First-principles data

## W<sub>3</sub>MoSi<sub>2</sub>C<sub>6</sub> (space group P3m1)
r²SCAN+SOC results
density of states N(E) averaged over approximately E<sub>F</sub> ± 0.4 eV: 0.456 states/eV per atom

## MgCN<sub>2</sub> (space group R-3m), platinum atom occupying a magnesium lattice site (PtMg), 1-in-16 replacement
r²SCAN+rVV10 results
substitutional energy: 5.7 eV

## Sc<sub>2</sub>Rh<sub>5</sub>B<sub>2</sub>Si (space group P4/mbm), bismuth atom occupying a silicon lattice site (BiSi), 1-in-4 replacement
HISS results
density of states N(E) averaged over approximately E<sub>F</sub> ± 0.4 eV: 0.162 states/eV per atom

## RuPtNi3Al3 (space group Amm2)
r2SCAN results
calculated electronic band gap: 0.0 eV

## Pd<sub>2</sub>Te<sub>3</sub> (space group R-3c)
HSE06 results
calculated electronic band gap: 0.0 eV

## Cu<sub>11</sub>Sb<sub>3</sub> (space group Pm), palladium atom occupying a copper lattice site (PdCu) (site 6 of 6), 1-in-22 replacement
SCAN+rVV10 results
remark: doubtful: it includes the strain energy of another functional's geometry
substitutional energy: -0.7 eV

## (1 0 0) Pt<sub>8</sub>Ni surface (space group I4/mmm), slab thickness = 8.2 Å
HSE06 results
density of states N(E) averaged over approximately E<sub>F</sub> ± 0.2 eV: 0.558 states/eV per atom
spin polarization P close to the Fermi level: -32.68 %
highest spin magnetic moment among all atomic sites: 1.482 μ_B

## Ti<sub>3</sub>Ag<sub>2</sub> (space group I4/mmm), neutral titanium vacancy defect (VTi) (next to 8 Ti), 25-atom supercell, Ag-rich conditions
optB88-vdW results
remark: doubtful: it includes the strain energy of another functional's geometry
E<sub>f</sub>: 1.6 eV